* Rb2LaBiSe4 (P2/m), neutral Rb-on-La antisite, 32-atom cell: r²SCAN+D3(BJ) (remark: doubtful: the moment doesn't fit the electron count, so bands are partly filled on this k-mesh) calculated widest gap near the Fermi level 2.018 eV, calculated gap between filled and empty levels 0.000 eV